First-principles data

- α-cristobalite SiO₂(101) with single silanols (one OH per surface Si) at 4.9 per nm², reaction In-O-H* + Hf(NMe2)4 → In-O-Hf(NMe2)3* + HNMe2 (next cycle's ligand exchange; following O-H* + InMe3 → O-InMe2* + CH4 and then O-InMe2* + H2O → O-InMe(OH)* + CH4 and then O-InMe(OH)* + H2O → O-In(OH)2* + CH4; the grafted In is bonded to one O and one OH of the surface), 1.63 nm² cell: r2SCAN+rVV10 (remark: not checked against measurements) pre-reaction adsorption energy, negative when bound -2.30 eV, energy of the separated products relative to the separated reactants -1.44 eV, reaction energy at the most stable site found, from separated reactants to separated products -1.71 eV, reaction energy excluding product desorption (separated reactants to adsorbed products) -2.91 eV, desorption energy of the gas-phase product 1.47 eV
- Cl-covered Si(001)-2×1, reaction Si2H6(g) + Cl* → SiH3* + SiH3Cl(g) (exchange with a surface group; the two bonds swap partners) at a surface Si atom, 2.36 nm² cell: r2SCAN+rVV10 (remark: not checked against measurements) pre-reaction adsorption energy, negative when bound -0.21 eV, energy of the separated products relative to the separated reactants -0.30 eV, reaction energy excluding product desorption (separated reactants to adsorbed products) -0.18 eV